First-principles data

r2SCAN+rVV10 predicts that the band of the O-H stretch of weakly hydrogen-bonded OH bonded to Hf and Si (one mode per cell) at the reacting site after the step O-HfCl3* + H2Se → O-HfCl2(SeH)* + HCl (earlier: HfCl4 binds at O-H and loses Cl as HCl) on SiO2(101) (α-cristobalite, 4.9 single silanols/nm²) (A_cell = 1.6 nm²) (remark: such values missed their lab check in r2SCAN+rVV10; the product may have lower forms) has a harmonic wavenumber of 3562 cm-1 and a harmonic wavenumber with D in place of H of 2593 cm-1.